First-principles data

wurtzite Al0.75Sc0.25N with Si on 6.25% of the cation sites and compensating vacancies on 2.08% of the cation sites, (0001) film at -2% biaxial strain, one quasi-random Al32Sc12Si3N48 cell, single domain / r2SCAN+rVV10 (remark: not checked against measurements) / second-order elastic constant C11: 345 GPa / second-order elastic constant C12: 164 GPa / second-order elastic constant C13: 123 GPa / second-order elastic constant C33: 290 GPa / second-order elastic constant C44: 87 GPa
Y,Ge-codoped polar orthorhombic (Pca2_1) Hf0.5Zr0.5O2 with Y on 12.5% and Ge on 6.25% of the cation sites and compensating vacancies on 3.12% of the O sites, stress-free, one Hf13Zr13Y4Ge2O62 SQS, monodomain, 1 = long axis, 3 = polarization direction with fluorite as the nonpolar reference / HSE06 (remark: not checked against measurements) / second-order elastic constant C11: 295 GPa / second-order elastic constant C22: 368 GPa / second-order elastic constant C33: 360 GPa / second-order elastic constant C23: 115 GPa / second-order elastic constant C13: 86 GPa / second-order elastic constant C12: 111 GPa
wurtzite AlN with Y on 33.3% of the cation sites, stress-free, one quasi-random Al32Y16N48 cell, single domain / PBEsol (remark: not checked against measurements) / second-order elastic constant C11: 245 GPa / second-order elastic constant C12: 131 GPa / second-order elastic constant C13: 120 GPa / second-order elastic constant C33: 208 GPa / second-order elastic constant C44: 73 GPa
polar orthorhombic (Pca21) ZrO2 with Gd on 12.5% of the cation sites and compensating vacancies on 3.12% of the O sites, (001) film at 0% biaxial strain, one quasi-random Zr28Gd4O62 cell, single domain, axis 1 the long one and 3 along the polarization as counted from fluorite / PBEsol (remark: not checked against measurements; a more distorted form of the stress-free polar phase is lower) / second-order elastic constant C11: 323 GPa / second-order elastic constant C22: 347 GPa / second-order elastic constant C33: 361 GPa / second-order elastic constant C23: 132 GPa / second-order elastic constant C13: 119 GPa / second-order elastic constant C12: 138 GPa
beryllium-doped wurtzite ZnO (33.3% of cation sites), fully relaxed, single Zn32Be16O48 SQS, single domain / LDA (remark: not checked against measurements) / second-order elastic constant C11: 262 GPa / second-order elastic constant C12: 137 GPa / second-order elastic constant C13: 123 GPa / second-order elastic constant C33: 284 GPa / second-order elastic constant C44: 57 GPa
Hf0.5Zr0.5O2 in the polar orthorhombic Pca2_1 structure doped with Ge at 3.12% of cation sites and containing uncompensated O vacancies at 1.56% of O sites, stress-free, one Zr16Hf15GeO63 SQS, monodomain, 1 = long axis, 3 = polarization direction with fluorite as the nonpolar reference / r2SCAN (remark: not checked against measurements) / second-order elastic constant C11: 350 GPa / second-order elastic constant C22: 373 GPa / second-order elastic constant C33: 365 GPa / second-order elastic constant C23: 117 GPa / second-order elastic constant C13: 96 GPa / second-order elastic constant C12: 129 GPa
Ge/Ti co-substituted Pca2₁ Hf0.5Zr0.5O2 (Ge on 3.12% of cation sites, Ti on 3.12% of cation sites), stress-free, one Hf15Zr15GeTiO64 SQS, monodomain, 1 = long axis, 3 = polarization direction with fluorite as the nonpolar reference / PBEsol (remark: not checked against measurements) / second-order elastic constant C11: 317 GPa / second-order elastic constant C22: 370 GPa / second-order elastic constant C33: 370 GPa / second-order elastic constant C23: 121 GPa / second-order elastic constant C13: 93 GPa / second-order elastic constant C12: 120 GPa
wurtzite AlN with 8.33% Be and 8.33% Ti on the cation sublattice, fully relaxed, single Al40Be4Ti4N48 SQS, single domain / r2SCAN (remark: not checked against measurements) / second-order elastic constant C11: 380 GPa / second-order elastic constant C12: 139 GPa / second-order elastic constant C13: 115 GPa / second-order elastic constant C33: 331 GPa / second-order elastic constant C44: 116 GPa
wurtzite-structure AlN alloyed with B at 25% cation-site occupancy, B atoms filling entire columns along c, no external stress, supercell composition Al36B12N48, one polar domain / HSE06 (remark: not checked against measurements) / second-order elastic constant C11: 461 GPa / second-order elastic constant C12: 158 GPa / second-order elastic constant C13: 132 GPa / second-order elastic constant C33: 391 GPa / second-order elastic constant C44: 148 GPa
oxygen-deficient ferroelectric o-phase HfO2 (Pca2_1), uncompensated, O-site vacancy fraction 3.12%, film orientation: (001), biaxial strain: +2%, cell: Hf32O62, single domain, long axis: 1, polarization direction (fluorite reference): 3 / LDA (remark: not checked against measurements) / second-order elastic constant C11: 340 GPa / second-order elastic constant C22: 379 GPa / second-order elastic constant C33: 325 GPa / second-order elastic constant C23: 112 GPa / second-order elastic constant C13: 99 GPa / second-order elastic constant C12: 117 GPa
polar Pca2₁ phase of HfO2 with 12.5 cat.% Al and compensating vacancies on 3.12% of O sites, (111) film, -2% biaxial strain, Hf28Al4O62 SQS cell, single domain, axis 1 = long axis, axis 3 ∥ P (fluorite reference) / r2SCAN+rVV10 (remark: not checked against measurements; a more distorted form of the stress-free polar phase is lower) / second-order elastic constant C11: 265 GPa / second-order elastic constant C22: 358 GPa / second-order elastic constant C33: 345 GPa / second-order elastic constant C23: 102 GPa / second-order elastic constant C13: 55 GPa / second-order elastic constant C12: 97 GPa
polar orthorhombic (Pca21) HfO2 with Bi on 6.25% of the cation sites and compensating vacancies on 1.56% of the O sites, stress-free, one quasi-random Hf30Bi2O63 cell, single domain, axis 1 the long one and 3 along the polarization as counted from fluorite / LDA (remark: not checked against measurements) / second-order elastic constant C11: 391 GPa / second-order elastic constant C22: 381 GPa / second-order elastic constant C33: 376 GPa / second-order elastic constant C23: 132 GPa / second-order elastic constant C13: 126 GPa / second-order elastic constant C12: 157 GPa
indium-doped wurtzite GaN (8.33% of cation sites), fully relaxed, single Ga44In4N48 SQS, single domain / PBEsol (remark: not checked against measurements) / second-order elastic constant C11: 328 GPa / second-order elastic constant C12: 126 GPa / second-order elastic constant C13: 93 GPa / second-order elastic constant C33: 362 GPa / second-order elastic constant C44: 86 GPa
polar Pca2₁ phase of Hf0.5Zr0.5O2 with 6.25 cat.% Lu and compensating vacancies on 1.56% of O sites, stress-free, one Hf15Zr15Lu2O63 SQS, monodomain, 1 = long axis, 3 = polarization direction with fluorite as the nonpolar reference / HSE06 (remark: not checked against measurements) / second-order elastic constant C11: 354 GPa / second-order elastic constant C22: 398 GPa / second-order elastic constant C33: 398 GPa / second-order elastic constant C23: 130 GPa / second-order elastic constant C13: 106 GPa / second-order elastic constant C12: 139 GPa
wurtzite AlN with 8.33% Zn and 8.33% Si on the cation sublattice, (0001) growth plane, +2% biaxial strain, one quasi-random Al40Zn4Si4N48 simulation cell, free of domain walls / PBEsol (remark: not checked against measurements) / second-order elastic constant C11: 334 GPa / second-order elastic constant C12: 108 GPa / second-order elastic constant C13: 104 GPa / second-order elastic constant C33: 296 GPa / second-order elastic constant C44: 112 GPa
polar Pca2₁ phase of ZrO2 with 6.25 cat.% Lu and compensating vacancies on 1.56% of O sites, (111) film, -2% biaxial strain, Zr30Lu2O63 SQS cell, single domain, axis 1 = long axis, axis 3 ∥ P (fluorite reference) / PBEsol (remark: not checked against measurements) / second-order elastic constant C11: 387 GPa / second-order elastic constant C22: 377 GPa / second-order elastic constant C33: 368 GPa / second-order elastic constant C23: 134 GPa / second-order elastic constant C13: 137 GPa / second-order elastic constant C12: 172 GPa
polar orthorhombic (Pca21) Hf0.5Zr0.5O2 with Pb on 9.38% of the cation sites and compensating vacancies on 4.69% of the O sites, stress-free, one quasi-random Zr15Hf14Pb3O61 cell, single domain, axis 1 the long one and 3 along the polarization as counted from fluorite / PBEsol (remark: not checked against measurements) / second-order elastic constant C11: 297 GPa / second-order elastic constant C22: 281 GPa / second-order elastic constant C33: 299 GPa / second-order elastic constant C23: 88 GPa / second-order elastic constant C13: 89 GPa / second-order elastic constant C12: 106 GPa
Be-doped wurtzite Al0.75Sc0.25N with 12.5% cation substitution and compensating N vacancies on 4.17% of N sites, fully relaxed, single Al30Sc12Be6N46 SQS, single domain / HSE06 (remark: not checked against measurements) / second-order elastic constant C11: 288 GPa / second-order elastic constant C12: 128 GPa / second-order elastic constant C13: 99 GPa / second-order elastic constant C33: 121 GPa / second-order elastic constant C44: 95 GPa
wurtzite Ga0.75Sc0.25N with Gd on 12.5% of the cation sites, stress-free, one quasi-random Ga30Sc12Gd6N48 cell, single domain / PBEsol (remark: not checked against measurements) / second-order elastic constant C11: 242 GPa / second-order elastic constant C12: 134 GPa / second-order elastic constant C13: 116 GPa / second-order elastic constant C33: 191 GPa / second-order elastic constant C44: 69 GPa
La,Ga-codoped polar orthorhombic (Pca2_1) Hf0.5Zr0.5O2 with La on 3.12% and Ga on 3.12% of the cation sites and compensating vacancies on 1.56% of the O sites, stress-free, one Hf15Zr15LaGaO63 SQS, monodomain, 1 = long axis, 3 = polarization direction with fluorite as the nonpolar reference / HSE06 (remark: not checked against measurements) / second-order elastic constant C11: 346 GPa / second-order elastic constant C22: 369 GPa / second-order elastic constant C33: 371 GPa / second-order elastic constant C23: 117 GPa / second-order elastic constant C13: 98 GPa / second-order elastic constant C12: 129 GPa
wurtzite-structure AlN with an overall cation-site In fraction of 8.33% and the dopants placed only in every other basal plane, no external stress, supercell composition Al44In4N48, one polar domain / HSE06 (remark: not checked against measurements) / second-order elastic constant C11: 385 GPa / second-order elastic constant C12: 137 GPa / second-order elastic constant C13: 108 GPa / second-order elastic constant C33: 373 GPa / second-order elastic constant C44: 113 GPa
gallium-doped wurtzite AlN (50% of cation sites), fully relaxed, single Al24Ga24N48 SQS, single domain / r2SCAN+rVV10 (remark: not checked against measurements) / second-order elastic constant C11: 385 GPa / second-order elastic constant C12: 139 GPa / second-order elastic constant C13: 102 GPa / second-order elastic constant C33: 404 GPa / second-order elastic constant C44: 107 GPa
polar Pca2₁ phase of ZrO2 with 3.12 cat.% Ca and compensating vacancies on 1.56% of O sites, (001) film, -1% biaxial strain, Zr31CaO63 SQS cell, single domain, axis 1 = long axis, axis 3 ∥ P (fluorite reference) / r2SCAN+rVV10 (remark: not checked against measurements) / second-order elastic constant C11: 396 GPa / second-order elastic constant C22: 377 GPa / second-order elastic constant C33: 385 GPa / second-order elastic constant C23: 134 GPa / second-order elastic constant C13: 127 GPa / second-order elastic constant C12: 171 GPa
wurtzite GaN with 4.17% Mg and 4.17% Ti on the cation sublattice, fully relaxed, single Ga44Mg2Ti2N48 SQS, single domain / LDA (remark: not checked against measurements) / second-order elastic constant C11: 349 GPa / second-order elastic constant C12: 139 GPa / second-order elastic constant C13: 105 GPa / second-order elastic constant C33: 378 GPa / second-order elastic constant C44: 91 GPa
polar o-Hf0.5Zr0.5O2 with 6.25% of the cations replaced by Ce, (111) film, -1% biaxial strain, Hf15Zr15Ce2O64 SQS cell, single domain, axis 1 = long axis, axis 3 ∥ P (fluorite reference) / r2SCAN (remark: not checked against measurements) / second-order elastic constant C11: 384 GPa / second-order elastic constant C22: 403 GPa / second-order elastic constant C33: 393 GPa / second-order elastic constant C23: 138 GPa / second-order elastic constant C13: 121 GPa / second-order elastic constant C12: 156 GPa
polar o-HfO2 with 12.5% of the cations replaced by Ce, (111) film, +2% biaxial strain, Hf28Ce4O64 SQS cell, single domain, axis 1 = long axis, axis 3 ∥ P (fluorite reference) / PBEsol (remark: not checked against measurements) / second-order elastic constant C11: 285 GPa / second-order elastic constant C22: 362 GPa / second-order elastic constant C33: 358 GPa / second-order elastic constant C23: 120 GPa / second-order elastic constant C13: 86 GPa / second-order elastic constant C12: 110 GPa
scandium-doped wurtzite AlN (16.7% of cation sites), fully relaxed, single Al40Sc8N48 SQS, single domain / LDA / second-order elastic constant C11: 346 GPa / second-order elastic constant C12: 152 GPa / second-order elastic constant C13: 131 GPa / second-order elastic constant C33: 269 GPa / second-order elastic constant C44: 106 GPa
Sc/H co-substituted polar orthorhombic HfO2, Sc at 3.12% of the cation sublattice and H at 1.56% of the anion sublattice, stress-free, one Hf31ScO63H SQS, monodomain, 1 = long axis, 3 = polarization direction with fluorite as the nonpolar reference / LDA (remark: not checked against measurements) / second-order elastic constant C11: 426 GPa / second-order elastic constant C22: 412 GPa / second-order elastic constant C33: 401 GPa / second-order elastic constant C23: 139 GPa / second-order elastic constant C13: 134 GPa / second-order elastic constant C12: 170 GPa
polar o-ZrO2 with 12.5% of the cations replaced by Ce, stress-free, one Zr28Ce4O64 SQS, monodomain, 1 = long axis, 3 = polarization direction with fluorite as the nonpolar reference / LDA (remark: not checked against measurements) / second-order elastic constant C11: 374 GPa / second-order elastic constant C22: 387 GPa / second-order elastic constant C33: 375 GPa / second-order elastic constant C23: 143 GPa / second-order elastic constant C13: 138 GPa / second-order elastic constant C12: 161 GPa
polar Pca2₁ phase of Hf0.75Zr0.25O2 with 6.25 cat.% Sr and compensating vacancies on 3.12% of O sites, stress-free, one Hf23Zr7Sr2O62 SQS, monodomain, 1 = long axis, 3 = polarization direction with fluorite as the nonpolar reference / PBEsol (remark: not checked against measurements) / second-order elastic constant C11: 346 GPa / second-order elastic constant C22: 342 GPa / second-order elastic constant C33: 345 GPa / second-order elastic constant C23: 115 GPa / second-order elastic constant C13: 112 GPa / second-order elastic constant C12: 137 GPa
Zn-doped wurtzite Al0.67Sc0.33N with 6.25% cation substitution and compensating N vacancies on 2.08% of N sites, fully relaxed, single Al29Sc16Zn3N47 SQS, single domain / r2SCAN+rVV10 (remark: not checked against measurements) / second-order elastic constant C11: 287 GPa / second-order elastic constant C12: 141 GPa / second-order elastic constant C13: 126 GPa / second-order elastic constant C33: 197 GPa / second-order elastic constant C44: 90 GPa
gadolinium-doped wurtzite AlN (33.3% of cation sites), (0001) growth plane, 0% biaxial strain, one quasi-random Al32Gd16N48 simulation cell, free of domain walls / r2SCAN+rVV10 (remark: not checked against measurements) / second-order elastic constant C11: 245 GPa / second-order elastic constant C12: 127 GPa / second-order elastic constant C13: 119 GPa / second-order elastic constant C33: 238 GPa / second-order elastic constant C44: 67 GPa